{"formula": "K₄CdP₂", "sg": "R3̄m, No. 166", "xc": "r²SCAN", "formation energy [eV/atom]": -0.47}